Simulation summary

With transition-state theory on r²SCAN+rVV10, we obtain for the reaction O-H* + TiCl4 → O-TiCl3* + HCl on methylated amorphous SiO2 with 2.8 × 10¹⁴ Si-CH3/cm² and 1.4 × 10¹⁴ OH/cm² (SiOCH model) (at a gas pressure of 10 Pa, in a 1.45 nm² simulation cell) (remark: this method missed its lab check on sticking probabilities; one patch of a glass that a learned potential made; the slab may have a lower form) an Arrhenius activation energy of the surface reaction starting from the adsorbed state at 250 °C of 0.45 eV, a lg(A/s⁻¹) for the forward reaction of the adsorbed reactant, T = 250 °C of 12.7, a log10 k_fwd (k_fwd in s⁻¹, adsorbed reactant) at 250 °C of 8.3, a common logarithm of the rate coefficient for the reverse process (per second) at 250 °C of 7.1 and a log10 of the reaction probability per impingement at T = 250 °C of -3.9.